[PBE0-D3(BJ)//ωB97X-D3(BJ)] the gas-phase dissociative ionization e⁻ + SiCl3(NSi2H6) → SiCl2(NSi2H6) + Cl⁺ + 2 e⁻ (remark: not checked against measurements): thermodynamic threshold energy at 0 K = 17.65 eV
[r2SCAN on r2SCAN+rVV10 geometries] amorphous sp² network of BN, one Ar atom (remark: not checked against measurements; the glass is a bond-switching model; in some cells counted from a lower form of the glass): median over 5 cells of the minimum solution energy (relative to the free gas, negative if bound) = -0.01 eV
[r2SCAN+rVV10] a shorted capacitor of tetragonal (P4mm) PbTiO3 (001) between Ru-ended RuAl(001) electrodes, 17 cation planes thick, ending in TiO2, CsCl-type RuAl strained to fit the film, abrupt single-domain model (remark: not checked against measurements; the electrode is strained by up to 8.0%; carriers spilled into the film in r2SCAN+rVV10, so barriers and fields reflect a pinned band edge, not the interface): zero-field polarization Pz of the local structure in the middle of the film = 78.1 μC cm⁻², electric flux density D at mid-thickness of the film = 76.4 μC cm⁻²
[ωB97X-D3(BJ)] gas-phase reaction HfCl4 + Si(OCH3)(OSiH3)3 → Hf(OSi(OSiH3)3)Cl3 + CH3Cl, second reactant: a molecular model of a methoxy group; surface modeled: silica: entropy change of the reaction at 298 K and 1 bar = -34.6 J/(mol K), change in zero-point energy on reaction = -1.4 kJ/mol
[r2SCAN+rVV10] initially bare α-quartz SiO2(0001), closed by siloxane bridges, after replacing 0.7 O per nm² by 2 F each, 1.44 nm² cell: pre-modification mean Bader charge of surface Si that becomes bonded to 1 added F = 3.35 e, mean net atomic charge (Bader) after modification, surface Si with 1 added F neighbors = 3.37 e, mean interatomic distance, prior to modification, along the Si–O back bonds that stay intact, for surface Si binding 1 added F = 1.609 Å, mean Si–O back-bond length after modification, intact back bonds of surface Si bonded to 1 added F = 1.605 Å
[r2SCAN+rVV10] bixbyite-type In₂O₃(111) prefluorinated with 3.4 F/nm² in bridge sites, after uptake of 4.5 HF/nm², A = 1.78 nm² per surface cell (remark: a rebuilt layer, which a real surface needn't reach): pre-modification mean Bader charge of surface In that becomes bonded to 1 added F = 1.97 e, mean net atomic charge (Bader) after modification, surface In with 1 added F neighbors = 2.02 e, initial average length of the back bonds to fluorine and oxygen left intact by the modification, for surface indium that binds 1 of the introduced fluorine atoms = 2.221 Å, mean bond distance ⟨r⟩ after surface treatment for the surviving backbonds to F and O of a surface In atom with 1 newly attached F = 2.184 Å
[PBE0-D3(BJ)/SMD//B3LYP-D4 with no outer waters] ligand substitution in aqueous medium ([TaO(OH)₃(H₂O)₂] + C₄H₆O₅ ⇄ [Ta(C₄H₄O₅)(OH)₃(H₂O)] + 2 H₂O), ligand, in any protonation state: L-malate (remark: not checked against measurements, and ωB97M-V/SMD's mean absolute error on binding constants is 8.1 log units): decadic logarithm of Keq at 25 °C = 11.4
[r2SCAN+rVV10 on rescaled r2SCAN geometries] tantalum heminitride (P3̄1m, #162), one F atom captured by the Ta monovacancy, F adjacent to 3 Ta and 3 N, including the cost of creating the Ta vacancy, relative to gas-phase F₂ and pure tantalum (remark: not checked against measurements): dissolution energy neglecting zero-point vibrations = -0.43 eV, dissolution energy with r2SCAN zero-point correction = -0.39 eV